Simulation summary

At the r2SCAN-D4/SMD//B3LYP-D4 level, the aqueous cleavage of the Ga-As bond of Ga(OH)2(H2O)-AsH2 (a cluster model of GaAs) by OH⁻ (1 further explicit water, etchant at 1 mol/L, hydrolysis) (remark: this method missed its lab check; includes the metal's uptake of water; the metal may hold too few waters; with so few waters the separated reactants lie too high, so the etchant seems too reactive) shows a G(INT) − G(separated reactants), bond broken, no new non-aqua group on the metal, 25 °C of -3.2 kJ mol⁻¹.

At the PBE0-D3(BJ)/SMD//B3LYP-D4 level, the aqueous cleavage of the Si-N bond of Si(NHSiH3)3-NH2 (a cluster model of silicon nitride) by two HF (3 further explicit waters, etchant at 1 mol/L, its parts already together, associative path) (remark: this method missed its lab check) shows a Gibbs free energy of the intermediate (adduct) relative to the separated reactants at 25 °C of -37.2 kJ mol⁻¹.